Simulation summary

SiH(NMe2)3 adsorbed on bare amorphous InGaZnO4, coverage 0.86 per nm², intact by r²SCAN+rVV10 (remark: not checked against measurements; one small patch, and a learned potential made the glass; at best metastable, as a reacted form is lower in r2SCAN+rVV10; a bond of the surface opens) -> adsorption energy (negative if bound) -2.84 eV
alpha-quartz SiO2, Y incorporated on the Si sublattice (Y(Si)) by r2SCAN -> unpaired electrons (charge +1) 0.0, unpaired electrons (charge 0) 1, unpaired electrons (charge -1) 0.0